We ran r²SCAN+U on MnFe2Sb2O10 (space group #5) (remark: the magnetic order is undecided) and found that its net moment is 0.00 μB/atom.

When LiFeCrO4 (space group #31) is calculated with r²SCAN+U, the net moment is 0.00 μB/atom.

Measurements on Mn3ZnC (Pm-3m) find a saturation moment per atom of 0.948 μB (perovskite, ferromagnetic, per Mn atom). When antiperovskite Mn3ZnC (space group #221) is calculated with DFT-PBE, the net moment is 1.39 μB/atom.

When Rh4Bi3Sb (space group #6) is calculated with DFT-r2SCAN, the net moment is 0.00 μB/atom.

When Mo4NiH5 (space group I4/m) is calculated with DFT-r2SCAN, the net moment is 0.00 μB/atom.

When Cs2Sc2SnS6 (space group #162) is calculated with DFT-PBE, the net moment is 0.00 μB/atom.

We ran DFT-r2SCAN on La2GaPS6 (space group Pc) and found that its net moment is 0.00 μB/atom.

We ran r²SCAN+rVV10 on InReO4F2 (space group P1) and found that its net moment is 0.00 μB/atom.